Simulation summary

DFT (r2SCAN) run on SrZnO2 [R-3m], -2% biaxial strain in the (10-10) plane finished: average electron effective mass = 0.55 m₀
hybrid DFT (HSE06) run on PbZrN2 [I-42d] finished: average electron effective mass = 0.46 m₀
DFT (PBEsol) run on BaGa4O7 [Pmn21], +0.5% biaxial strain in the (001) plane finished: average electron effective mass = 0.33 m₀
r2SCAN+D3(BJ) run on As4Se2S3 [C2/c] finished: average electron effective mass = 0.54 m₀
v2-sregTM run on C16H20S2 [P-1] (remark: doubtful) finished: average electron effective mass = 2.71 m₀
hybrid DFT (HSE06) run on BaMgSn2O6 [R3] finished: average electron effective mass = 0.31 m₀
DFT (LDA) run on Al2SeSCl2 [Pm], +2.4% uniaxial strain along [010] finished: average electron effective mass = 0.39 m₀
DFT (PBEsol) run on CdMg4S2Se3 [I-4m2] finished: average electron effective mass = 0.19 m₀
DFT (r2SCAN) run on BaSn2Te3 [P-3m1], P3m1 order with 33% unlike pairs finished: average electron effective mass = 0.28 m₀
DFT (PBEsol) run on Al7As4Sb3 [R3], +0.8% uniaxial strain along [0001] finished: average electron effective mass = 0.32 m₀
DFT (LDA) run on BaHfSb2O8 [C2/m], +1.5% biaxial strain in the (001) plane, other dimensions held finished: average electron effective mass = 0.45 m₀
PBEsol+D3(BJ) run on Li3ClI2 [Imm2] finished: average electron effective mass = 0.38 m₀
DFT (r2SCAN) run on Mg2Pb3Se3S2 [Imm2], -0.75% uniaxial strain along [100] finished: average electron effective mass = 0.30 m₀
DFT (r2SCAN) run on SrCaPd2O6 [Amm2], -2.4% uniaxial strain along [010] (remark: doubtful) finished: average electron effective mass = 1.42 m₀
DFT (r2SCAN) run on BaAl4O7 [C2/c], +3.6% uniaxial strain along [001] finished: average electron effective mass = 0.43 m₀
r2SCAN+D3(BJ) run on CB4Cl6O [R3m], at 1 GPa (remark: doubtful) finished: average electron effective mass = 1.93 m₀